{"formula": "trigonal Hf₆BGe₂", "sg": "P31m, no. 157", "xc": "r2SCAN meta-GGA", "cell length a [Å]": 7.283, "cell length c [Å]": 3.566}
{"formula": "cubic Nb₃Rh", "sg": "Pm3̄n, no. 223", "case": "Ti-for-Nb substitution (Ti_Nb), 1 in 24", "xc": "r2SCAN meta-GGA", "cell length a [Å]": 5.142, "average of the 14 shortest interatomic distances from the doping site [Å]": 2.978, "change in average atomic volume [%]": -0.374}
{"formula": "hexagonal MgZr₆Sn", "sg": "P6̄m2, no. 187", "case": "Ta-for-Zr substitution (Ta_Zr) (site 1 of 2), 1 in 18", "xc": "r2SCAN meta-GGA", "cell length a [Å]": 6.292, "cell length c [Å]": 5.154, "average of the 12 shortest interatomic distances from the doping site [Å]": 3.115, "change in average atomic volume [%]": -1.119}
{"formula": "hexagonal CaYPd₄Al₂", "sg": "P6̄m2, no. 187", "case": "Ta-for-Y substitution (Ta_Y), 1 in 4", "xc": "r2SCAN meta-GGA", "cell length a [Å]": 4.318, "cell length c [Å]": 9.240, "average of the 8 shortest interatomic distances from the doping site [Å]": 2.814, "change in average atomic volume [%]": -2.297}
{"formula": "MAX-phase Nb₂GaC", "case": "Ge-for-C substitution (Ge_C), 1 in 8", "xc": "r2SCAN meta-GGA", "cell length a [Å]": 3.196, "cell length c [Å]": 13.53, "average of the 6 shortest interatomic distances from the doping site [Å]": 2.398, "change in average atomic volume [%]": 3.612}
{"formula": "Ti2Cr2N3", "sg": "Fmmm", "xc": "r2SCAN meta-GGA", "cell length a [Å]": 5.838, "unit-cell edge length b [Å]": 5.842, "cell length c [Å]": 7.953, "mass density [g/cc]": 5.921, "mean NN distance [Å]": 1.987, "mean nearest-neighbour (NN) distance of chromium for a coordination number of 4 [Å]": 2.026}
{"formula": "monoclinic BiInSb₂Te₆", "sg": "Cm, no. 8", "case": "I-for-Te substitution (I_Te) (site 3 of 6), 1 in 18", "xc": "r²SCAN+D3(BJ)", "cell length a [Å]": 7.488, "unit-cell edge length b [Å]": 4.327, "cell length c [Å]": 20.58, "average of the 3 shortest interatomic distances from the doping site [Å]": 3.244, "change in average atomic volume [%]": 0.404}
{"formula": "hexagonal Cs₃PoSe", "sg": "P6̄, no. 174", "xc": "r2SCAN meta-GGA", "cell length a [Å]": 9.813, "cell length c [Å]": 6.093}
{"formula": "β-YbBO₃", "case": "Ga-for-B substitution (Ga_B), 1 in 8", "xc": "r2SCAN meta-GGA", "cell length a [Å]": 4.929, "cell length c [Å]": 16.06, "average of the 3 shortest interatomic distances from the doping site [Å]": 1.823, "change in average atomic volume [%]": 0.762}
{"formula": "W2NiB2", "sg": "Immm", "xc": "r2SCAN meta-GGA", "cell length a [Å]": 3.190, "unit-cell edge length b [Å]": 4.542, "cell length c [Å]": 7.061}
{"formula": "cubic HfMoCr₄", "sg": "F4̄3m, no. 216", "case": "Na-for-Hf substitution (Na_Hf), 1 in 4", "xc": "r2SCAN meta-GGA", "cell length a [Å]": 6.890, "average of the 16 shortest interatomic distances from the doping site [Å]": 2.864, "change in average atomic volume [%]": -0.780}
{"formula": "orthorhombic KAgCO₃", "sg": "Ibca, no. 73", "case": "F-for-O substitution (F_O) (4-fold site), 1 in 12", "xc": "HSE06 hybrid DFT", "cell length a [Å]": 5.874, "unit-cell edge length b [Å]": 6.109, "cell length c [Å]": 21.15, "mean distance between the dopant and the closest atom [Å]": 1.382, "change in average atomic volume [%]": 4.086}